{"compound": "Sc2CI2", "space_group": "No. 166", "system": "R-3m starting geometry", "method": "rev-vdW-DF2", "average volume per atom [A^3/atom]": 23}
{"compound": "Al4Co2Sc3", "space_group": "No. 174", "system": "FM state", "method": "MS0", "average volume per atom [A^3/atom]": 17}
{"compound": "MgAg2Sr2O2Se2", "space_group": "No. 139", "method": "PBEsol", "remark": "without LO-TO splitting", "ω_max(Γ) [1/cm]": 511}
{"compound": "CdPtIr5La2", "space_group": "No. 8", "system": "at 5 GPa", "method": "r2SCAN", "electronic density of states near the Fermi level (within about 0.2 eV) [states/eV per atom]": 0.823}
{"compound": "Ag4RuSc5", "space_group": "No. 123", "method": "PBEsol", "minimum optical phonon frequency ω_min at the Γ point (imaginary modes negative) [1/cm]": 51.08}
{"compound": "Sr2Bi2O7", "space_group": "C2/m", "method": "PBEsol", "onset energy of strong light absorption (abs. coeff. 10/μm) [eV]": 1.744, "reflectivity at 589 nm [%]": 19.86, "real part of the complex refractive index at 589 nm": 2.195, "k at 589 nm": 0.865, "real part of the complex refractive index at 193 nm": 2.026, "k at 193 nm": 0.501}
{"compound": "Cd6S5Se", "space_group": "No. 160", "system": "at 1 GPa", "method": "r2SCAN", "lattice parameter along the a axis [angstrom]": 4.169, "unit cell dimension c [angstrom]": 61.23, "ρ [g/cm³]": 4.939, "average nearest-neighbor distance [angstrom]": 2.543, "d_min(Se–first shell) [angstrom]": 2.608, "largest Se–ligand distance in the first coordination shell [angstrom]": 2.640}
{"compound": "IrCo4Al5", "space_group": "P4/mmm", "method": "r2SCAN+rVV10", "E_f [eV per atom]": -0.6}
{"compound": "ZnRuLaSr3O8", "space_group": "No. 38", "method": "r2SCAN", "largest single-site spin moment (m_max) [μB]": 2.011}
{"compound": "Ni4Si", "space_group": "No. 129", "method": "r2SCAN", "magnetization M [Bohr magnetons per atom]": 0.2}
{"compound": "C9H4ClN3S2", "space_group": "P21/c", "method": "r2SCAN+rVV10", "directional harmonic mean hole mass ⟨1/mh*⟩⁻¹ [m_0]": 3.327}
{"compound": "InBa", "space_group": "No. 221", "method": "HSE06", "average volume per atom [A^3/atom]": 39}